| Formula | Space group | Case | Method | Remark | Strain derivative of the defect formation energy, dE_f/dε, for biaxial tension in the (001) plane, q = +1, EF at the VBM [meV/%] | dE_f/dε for uniaxial stress ∥ [100] (ε > 0 in tension, q = +1, EF = E_VBM, min. over orientations) [meV/%] | Formation energy change per unit tensile strain under [100] uniaxial stress, highest value over orientations, q = +1, EF at the valence band maximum [meV/%] |
|---|---|---|---|---|---|---|---|
| α-aluminum(III) oxide | No. 167 | (Si_Al–Mg_Al) defect complex, lowest formation energy configuration for each q | DD-r2SCAN | the supercell may bias an open shell's anisotropy; not checked against measurements | 0 | -7 | 14 |